First-principles data

Compound & Case & Functional & Computed energy band gap [eV] \\
\hline
Zr$_{6}$CO$_{2}$ & (10$\bar{1}$0)-oriented slab, about 15 Å thick (on the ordered crystal's own axes), with S for the outermost O & HSEsol & 0.00 \\